DFT results

Compound	Space group	System	Theory	Result	experimental value
Cu3Au-type Pt3Sn	-	-	r2SCAN	lattice parameter a 4.030 Å; theoretical density 17.86 g/cc; average nearest-neighbour interatomic distance 2.849 Å; Sn–neighbour distance averaged over the 12 closest atoms 2.849 Å	a = 3.993 Å (ordered Cu3Au type)
CrPd6Zn	Pmmm, orthorhombic	Ni dopant on a Pd site (next to 2 Cr, 8 Pd and 2 Zn), substitution level 1/24	PBEsol	lattice parameter a 3.815 Å; unit cell dimension b 3.851 Å; unit-cell edge length c 7.646 Å; mean dopant–neighbour distance over the 12 closest atoms 2.666 Å; ΔV_atom/V_atom -0.911 %	-
Mn5NiCo4	P4/mmm	-	r2SCAN	lattice parameter a 2.854 Å; unit-cell edge length c 14.31 Å; theoretical density 8.103 g/cc; average nearest-neighbour interatomic distance 2.470 Å; Ni–neighbour distance averaged over the 8 closest atoms 2.510 Å	-
MgMoIr2	P4/mmm, tetragonal	Fe dopant on a Mo site, substitution level 1/8	r2SCAN	lattice parameter a 2.861 Å; unit-cell edge length c 7.236 Å; mean dopant–neighbour distance over the 12 closest atoms 2.726 Å; ΔV_atom/V_atom -0.509 %	-